K2ZnP4O12 (#9) / DFT (r2SCAN) / largest longitudinal e 0.27 C/m² / largest longitudinal d 4.6 pC/N / largest shear d 6.5 pC/N / size of hydrostatic d 2.6 pC/N / largest longitudinal g 64.6 mV m/N / largest thickness coupling k2 1.3 %
Y2B3C2 (#65) / DFT (r2SCAN) / mean on site force constant (Y) 180 N/m / mean on site force constant (B) 284 N/m / mean on site force constant (C) 392 N/m
AgBiP2S6 (#2), holes / r2SCAN + SOC (remark: The undoped crystal's own electrons and holes change the coefficient by 10 μV/K or more up to 10¹⁸ per cm³ at 900 K, and the second set's often at heavier doping and lower temperature too. Those values hang on the gap, and on giving electrons and holes the same relaxation time. r2SCAN usually makes a gap too narrow. HSE06 gives these bands a gap of 1.56 eV) / Seebeck coefficient at 300 K (doping 1e+18 per cm³) 620 μV/K / Seebeck coefficient at 300 K (doping 1e+19 per cm³) 422 μV/K / Seebeck coefficient at 300 K (doping 1e+20 per cm³) 224 μV/K / Seebeck coefficient at 300 K (doping 1e+21 per cm³) 53 μV/K
Hf2O(PO4)2 (Cmce), at 600 K / DFT (r2SCAN) / median free path (heat carriers) 19 nm / median speed (heat carriers) 3.0 km/s / median lifetime (heat carriers) 4.8 ps
CuInAl4S8 (#160) / DFT (r2SCAN) (remark: without LO-TO splitting) / top optical phonon 427 cm-1
Au3SnP7 (#11) / DFT (r2SCAN) / rms displacement along one axis at 0 K (Au) 0.036 Å / rms displacement along one axis at 0 K (Sn) 0.037 Å / rms displacement along one axis at 0 K (P) 0.046 Å
Ba5CaTe6 (#12) / r2SCAN+rVV10 / mean on site force constant (Ba) 62 N/m / mean on site force constant (Ca) 40 N/m / mean on site force constant (Te) 57 N/m
V2O3(SeO4)2 (C2/c) / DFT (r2SCAN) / nearest neighbours (V–O) 1.56 Å / nearest neighbours (Se–O) 1.61 Å